Computed values

Calculations on a Ti atom (bonded to 1 H at 1.74 Å and 6 N at 2.13 to 2.19 Å; bonded to the added H; 2.2 Å into the electrode from the electrode's outer plane) at interstitial H (3.2 Å into the electrode from the electrode's outer plane) in a stack of TiN(001)–amorphous SiO2–TiN(001) junction with O added at an areal density of 1.7 nm⁻² with LAK ΔSCF on r2SCAN geometries (remark: atoms' shifts narrowly missed their lab check; one small model of the interface) yield an EB(Ti 2p, with defect) − EB(Ti 2p, same atom without defect) of -0.01 eV.